compound	system	method	remark	EFS relative to neutral site + H2S(g) [eV]
vacant O site near the boundary between non-crystalline SiO2 and non-crystalline InGaZnO4 (model 2)	1.8 Å into the amorphous SiO2 from interface 1, total charge 0, reaction: among the atoms of Si-Si + H2S, a step that breaks In-O, In-O, In-O, Zn-O, O-H, Si-S and S-H and forms Ga-O, In-O, In-O, In-O, In-O, In-S, Zn-S, Zn-O, O-H, Si-S and Si-H	HSE06	one path at one site in one model; may include a change elsewhere in the stack; not checked against measurements	-3.01